Compound	Symmetry	System	Method	Remark	Result
reaction TiCpCl3* → Ti(cyclo[CCHCHCHCH])Cl3* + H* on Al-terminated γ-TiAl(110) precovered with 7.3 CH3 per nm²	-	1.37 nm² of surface per periodic cell	RPBE//rev-vdW-DF2	the barrier may be too high, as the path starts above the reactants' lowest state; the surface itself rearranges; counts from the reactant's rearranged layer; the top may be too high, as its layer is in a higher form than the reactant's; a lower path, on which other bonds change too, may exist	transition-state energy relative to the gas-phase reactant 3.92 eV; transition-state destabilisation relative to the clean surface, both energies referenced to the gas (positive = less stable) 2.41 eV
the reaction Ru(acac)3* → Ru(CH3C(O)CHC(CH2)O)(acac)2* + H* on Ru(10-15) precovered with 4.1 CH3 per nm²	-	1.69 nm² cell, acac: acetylacetonate	harmonic transition-state theory on rev-vdW-DF2	this method missed its lab check on clean surfaces' barriers; any barrier to entering the layer is left out; may be too fast, as any rise to the separated fragments isn't counted	log10 of the unblocked reaction probability per gas-surface encounter at 300 °C (no blocking by the layer) 0.0
zinc blende ZnO with Ce on 2.08% of the cation sites and compensating vacancies on 2.08% of the cation sites	-	stress-free, one quasi-random Zn46CeO48 cell	r2SCAN+rVV10	not checked against measurements	E − Ewz 17.0 meV per formula unit
α-alumina	R-3c, No. 167	pair made of substitutional Ga on the Al site and interstitial O, charge +1, spin 1/2, about C1 symmetry, nucleus: O with 3 Al at 1.87 to 1.99 Å and 1 Ga at 1.90 Å, 2.36 Å from the atom with the most spin	r2SCAN on HSE06 geometries	in a test radical the isotropic part was over 25% off the all-electron value	¹⁷O isotropic hyperfine coupling constant -8.94 MHz; axial component of the ¹⁷O hyperfine tensor, (A∥ − A_iso)/2 -7.01 MHz
substitutional Ga on the Hf site in amorphous Hf₄₁Si₁₁N₄₈	-	mean across local environments, one per site	PBEsol on r2SCAN geometries	not checked against measurements; a learned potential made the glass	E_f of the substitutional defect relative to bulk Ga and bulk Hf 3.14 eV
Pd/Pd(111), single adatom at a B-type step	-	-	r2SCAN+rVV10	this method missed its lab check on metal adatoms; the slab's magnetism may be an artefact	E_ads(step foot) relative to the gas-phase atom (negative = exothermic) -4.045 eV
polar o-HfO₂ with 6.25% of the cations replaced by Sr and 3.12% of the O sites left vacant as compensation	-	lattice-matched to the polar phase's (001) plane under -2% biaxial strain, own minimum-energy orientation, cation disorder from a single Hf₃₀Sr₂O₆₂ SQS	HSE06 on r2SCAN+rVV10 geometries	not checked against measurements	E_HOMO − E_HOMO(polar Pca2_1 film), anion-aligned -0.04 eV; E_CBM − E_CBM(polar Pca21 film), aligned at the anions -0.07 eV
InAl₃P₄	P-43m, No. 215	substitutional Ag on the In site, ordered phase of the alloy	HSE06 hybrid DFT	-	minimum Ag–P interatomic distance in charge state +1 2.51 Å; Ag displacement from the ideal lattice site, charge state +1 0.01 Å; minimum Ag–P interatomic distance in charge state 0 2.45 Å; Ag displacement from the ideal lattice site, charge state 0 0.08 Å; minimum Ag–P interatomic distance in charge state -1 2.47 Å; Ag displacement from the ideal lattice site, charge state -1 0.02 Å
amorphous gallium zinc oxide with an atomic Ga:Zn ratio of 2:1	-	Zn atom (neighbours O at 1.90, 2.00, 2.02 and 2.09 Å; nearest metal Zn at 2.80 Å; 4.15 Å from the defect) at an O vacancy holding two H (charge +1; as H2; the missing O was bonded to 2 Ga and 2 Zn; nearest metals Ga at 2.2 Å, Ga at 2.3 Å, Zn at 2.3 Å, Zn at 2.4 Å and Zn at 3.4 Å)	LAK on r2SCAN geometries	not checked against measurements; a learned potential made the glass; the isotropic part lacks core polarization; this form is never the stable one in HSE06	A_iso(⁶⁷Zn) 9.7 MHz; principal ⁶⁷Zn HFCC (smallest in magnitude) 9.3 MHz; principal ⁶⁷Zn hyperfine coupling constant of intermediate magnitude 9.4 MHz; principal ⁶⁷Zn hyperfine coupling constant of largest magnitude 10.3 MHz
gallium nitride (GaN)	-	pair made of substitutional Zn on the Ga site and interstitial Be, charge-state-specific ground-state geometry	DD-r2SCAN	not checked against measurements	lowest of the three principal elastic dipole components, charge +1, Fermi level pinned to the VBM (positive = lattice dilation) 6.7 eV; intermediate principal double-force moment of the defect (elastic dipole, positive = expansive), charge +1, Fermi level at the top of the valence band 7.5 eV; largest principal value of the elastic dipole tensor in charge state +1 with the Fermi level at the VBM (positive for lattice expansion) 11.0 eV
a-SiO₂ with 2.1 OSiMe3/nm² and 2.1 OH/nm²	-	surface Si atom (bonded to O and 2 C, and to O of the adsorbate; 1.5 Å below the adsorbate-free surface's top heavy atom) beside reacted 2,2,6,6-tetramethyl-3,5-heptanedione (enol) (turned into C12H23O2 (with CH3 from the slab, on Si)), adsorbed at a surface density of 0.69 × 10¹⁴ per cm²	PBEsol ΔSCF on r2SCAN+rVV10 geometries	its lab check passed, but had no case like this; one small patch, and a learned potential made the glass; the surface is metastable, as it has a lower form; other products may be lower	Si 2p3/2 core ionization energy (relative to the vacuum level of the surface with no adsorbate, calibrated using one experimental peak) 106.11 eV; Si 2p3/2 binding energy shift relative to the substrate peak -2.02 eV
first intermediate in the aqueous oxidation of the Si-H bond of SiF3-H by peracetic acid with HF	-	3 further explicit waters, etchant at 1 mol/L, its parts already together, multistep oxidation; at this point: adduct	ωB97M-V/SMD//B3LYP-D4	-	Si–H(leaving group) Wiberg bond index 0.83; intrinsic atomic orbital partial charge on the central silicon atom 1.76 e; IAO charge on the leaving H -0.24 e; Wiberg index of the Si–O bond just formed 0.59
InGaZnO₄ (amorphous, quench rate = 270 K/ps)	-	Zn atom (bonded to 4 O; 3.95 Å from the defect) at an O vacancy with one H 4.0 Å away (charge -1; as H on metal; the missing O was bonded to 2 In and 1 Ga; the metals nearest to the vacant site are Zn at 1.7 Å, In at 2.0 Å, In at 2.5 Å, Zn at 3.0 Å and Ga at 3.5 Å)	LAK on r2SCAN geometries	such values missed their lab check; a learned potential made the glass; it may ionize in a larger cell; metals trap two of the electrons, and in HSE06 such forms are almost never as stable as charge +1	nuclear quadrupole coupling constant C_Q of ⁶⁷Zn 28.2 MHz
decomposition of surface-bound CH₃C(O)₂CHC(CH₃)O to surface-bound CH₃C(O)₂CHC(CH₂)O and hydrogen adatom on Rh(100)	-	-	harmonic transition-state theory on optB88-vdW//rev-vdW-DF2	the same calculation in rev-vdW-DF2 missed its lab check on barriers	log10(kf/s⁻¹) at 200 °C 10.6; log10(kf/s⁻¹) at 300 °C 10.9; log10(kf/s⁻¹) at 400 °C 11.1; log10 of the reverse rate coefficient in s⁻¹ per surface site at 300 °C, for unit coverages of the reacting species 6.4
a shorted capacitor of wurtzite Al0.86Sc0.14N (0001) between N-ended WN(0001) electrodes	-	8 cation planes thick, ordered alloy with zigzag chains of the rarer cation, NiAs-type WN strained to fit the film, abrupt single-domain model, at the interface that the polarization points away from	r2SCAN+rVV10	not checked against measurements; an electrode reconstructed	interplanar distance from the film's interfacial cation layer to the nearest electrode plane 2.14 Å; interface-plane rumpling on the electrode side 0.18 Å; total Bader charge in the interface-side half of the electrode slab -2.47 e/nm²; average Bader charge of the film's outermost N atoms -1.63 e; furthest extent of the film's nitrogen beyond its last cation layer towards the electrode 0.70 Å
AlN in the flat-layer P6_3/mmc-type hexagonal structure (planarity imposed), with Ga on 8.33% and La on 8.33% of cation sites	-	zero stress, one Al₄₀Ga₄La₄N₄₈ special quasirandom structure (SQS)	r2SCAN+rVV10	not checked against measurements	E − Ewz 302.2 meV per formula unit
Ta2N	P-31m	Pt on Ta's site, rich limits set by the pure elements or spontaneous vacancies, ignoring other compounds	optB86b-vdW on r2SCAN geometries	not checked against measurements	defect formation energy of dissolved Pt, Ta-rich chemical potentials, bulk Pt reference 2.41 eV; defect formation energy of dissolved Pt, N-rich chemical potentials, bulk Pt reference 0.86 eV
indium phosphide (InP)	-	pair made of substitutional Se on the P site and a P vacancy defect, charge +1, spin 1/2, about C1 symmetry, nucleus: In with 3 P at 2.55 to 2.60 Å and 1 In at 3.14 Å, with the most spin	PBEsol on HSE06 geometries	this charge is never the stable one; the isotropic part lacks core polarization	A_iso(¹¹⁵In) 1402 MHz; anisotropic ¹¹⁵In hyperfine interaction constant b (A∥ = a + 2b) 60.8 MHz
elementary step Ir(hfac)(CO)₂* → Ir(CF₃C(O)CC(CF₃)O)(CO)₂* + H* on NH-precovered Ir(111) (5.6 NH/nm²)	-	1.61 nm² cell, hfac: hexafluoroacetylacetonate	optB88-vdW//rev-vdW-DF2	the same calculation in rev-vdW-DF2 missed its lab check on clean surfaces' barriers; the layer rearranges into a lower form than its reference; the layer has a lower arrangement that the search missed; the barrier may be too high, as the path starts above the reactants' lowest state; counts from the reactant's rearranged layer; the top may be too high, as its layer is in a higher form than the reactant's; the search may have missed a lower arrangement of the layer	forward barrier Ea,fwd, referenced to the adsorbed reactant 2.14 eV
wurtzite BeO	P63mc	interstitial Ar, with the pure elements as reservoirs	rev-vdW-DF2 with HSE06 band edges	a lower state may be missing; not checked against measurements	E_form (EF at midgap) 12.50 eV; ground-state defect charge for EF − EV = Eg/2 0.00 e
3C-SiC	F-43m	interstitial Fe, neutral, 2 unpaired electrons	HSE06 (partly with r2SCAN force constants) + T-matrix	not checked against measurements; leaves out scattering by the defect's spin or reorientation; from a small supercell, whose images affect the defect strongly	lowest phonon resonance frequency (sharp or broad resonance) in the scattering phase shifts 4.7 THz
Si(100)(2×1)-Cl, one Cl atop each dimer atom	-	etch step (*Si)SiCl3 + *Si-Cl → *Si-*Si + SiCl4(g), where the two that stay were already bonded before the step (SiCl4 leaving, with a neighbour's Cl; once the site has reacted with 2 Cl2; Ge in place of one of the site's Si neighbours), simulation cell with a 1.18 nm² cross-section parallel to the surface	rev-vdW-DF2//r2SCAN+rVV10	r2SCAN+rVV10 missed its lab check on desorption; a ligand bridges two atoms, which the equation doesn't show; includes the strain of a crowded layer; other bonds change too	overall reaction energy to the desorbed products -0.89 eV
N at the Σ5 (210)[001] symmetric tilt grain boundary in fcc Au	-	most stable interstitial site, one solute atom per 0.76 nm²	r2SCAN meta-GGA	this method missed its lab check	ΔE_seg from a bulk Au interstitial site (negative = attractive) -0.59 eV
amorphous oxide with a metal composition of In:Ga:Zn = 1:4:1	-	O atom (neighbours Ga at 1.85 Å (which has 4 O), Ga at 1.85 Å (4 O), Ga at 1.92 Å (5 O)), undefected host, quenched structure no. 1, broadening width 1 eV, energies corrected to reproduce the experimental peak in ZnO	r2SCAN with half a core hole	not checked against measurements; a learned potential made the glass	σ_peak of the O K-edge absorption (single peak) 1.40 Mb